- clean Cu(111) surface, bis(acetylacetonato)dicarbonylruthenium adsorbed on a full inhibitor layer of aniline (bound by aniline → C6H6N* + ½ H2; 5.4 per nm²), simulation cell cross-section 1.48 nm²: r2SCAN+rVV10 (remark: not checked against measurements) molecular E<sub>ads</sub>, negative for exothermic adsorption -0.53 eV
- bare W(110), reaction WOCl4 → WOCl3* + Cl* at a full inhibitor layer of butanethiol (bound by BuSH → C4H9S* + ½ H2; 6.1 per nm²), less one molecule per cell,, 1.48 nm² cell: r2SCAN+rVV10 (remark: not checked against measurements; the inhibitors move aside, over an unknown barrier; the reference layer relaxed to a lower form) ΔE<sub>rxn</sub> (separated reactants → adsorbed products) -2.48 eV
- α-cristobalite SiO2(101) with 4.9 NH2 per nm², reaction N-H* + Ru(tmm)(CO)3 → N-Ru(CO)3(tmm·H)* (Ru(tmm)(CO)3 = tricarbonyl(trimethylenemethane)ruthenium), 1.63 nm² cell, gas at 10 Pa: transition-state theory on rev-vdW-DF2//r2SCAN+rVV10 (remark: this method missed its lab check on sticking probabilities; a lower path may exist; the slab has a lower form; the surface is metastable, as it has a lower form; with estimated vibrations) Arrhenius activation energy of the reaction from the adsorbed state at 250 °C 1.08 eV, log10[k(250 °C)/s⁻¹] for the adsorbed precursor state reacting 1.9, log10 of the reverse rate constant in s⁻¹ at 250 °C 5.6, log10 of the forward turnover frequency in s⁻¹ at 250 °C, neglecting the reverse reaction -7.4
- bare TiN(100), tricarbonyl(trimethylenemethane)ruthenium adsorbed on a full inhibitor layer of iodoethane (bound by EtI → C2H5* + I*; 1.7 per nm²), 1.78 nm² cell, gas at 10 Pa: transition-state theory on optB88-vdW//r2SCAN+rVV10 (remark: not checked against measurements; its electronic state is in doubt; with estimated vibrations) base-10 logarithm of the equilibrium fractional coverage of the intact adsorbate at 250 °C, without reactions -2.0
- amorphous HfO<sub>2</sub> with 6.7 OH per 100 Å² of surface, reaction [C5H7O2]* + Hf(MeCp)2Me2 → Me* + [C5H7O2]Hf(MeCp)2Me* (Hf(MeCp)2Me2 = dimethylbis(methylcyclopentadienyl)hafnium) at a full inhibitor layer of acetylacetone (enol) (bound by Hacac + OH* → C5H7O2* + H2O; 3.3 per nm²), less one molecule per cell,, simulation cell cross-section 1.19 nm²: r2SCAN+rVV10 (remark: an unconfirmed saddle; one patch of a glass that a learned potential made) reacting Hf-O distance at the transition state (shorter of two) 2.21 Å, TS Hf···O distance, longer reacting contact 4.05 Å, reacting C-Hf distance at the transition state (shorter of two) 2.52 Å, TS C···Hf distance, longer reacting contact 2.63 Å
- H-terminated Ge(100)-(2×1), one H per surface dimer atom, HfCl4 adsorbed, simulation cell cross-section 1.28 nm²: HSE06-D3(BJ)//r2SCAN+rVV10 (remark: not checked against measurements) molecular E<sub>ads</sub>, negative for exothermic adsorption -0.79 eV
- H-terminated Si(110) (one H per top-layer Si atom), tetrakis(ethylmethylamido)hafnium adsorbed, 1.25 nm² surface unit cell, gas-phase pressure of 10 Pa: transition-state theory on rev-vdW-DF2//r2SCAN+rVV10 (remark: not checked against measurements; crowded by its periodic images) base-10 logarithm of the equilibrium fractional coverage of the intact adsorbate at 250 °C, without reactions -8.8
- bare Rh(111), reaction Hf(NMe2)4 → Hf(NMe2)3* + NMe2* (Hf(NMe2)4 = tetrakis(dimethylamido)hafnium) at a full inhibitor layer of aniline (bound by aniline → C6H6N* + ½ H2; 3.0 per nm²), 0.99 nm² cell, gas at 10 Pa: transition-state theory on r2SCAN+rVV10 (remark: not checked against measurements; an unconfirmed saddle; r2SCAN+rVV10's magnetism here may be an artefact; the inhibitors move aside, over an unknown barrier; the product can fall back, so it assumes a further step that takes 1 s; with estimated vibrations) log10 of the net rate per site in s⁻¹ at 150 °C, ignoring competing reactions -14.0, log10 of the net rate per site in s⁻¹ at 250 °C, ignoring competing reactions -15.2, log10 of the net rate per site in s⁻¹ at 350 °C, ignoring competing reactions -16.0